TaNS (#14)
functional: PBEsol
atomic volume: 13 Å³ per atom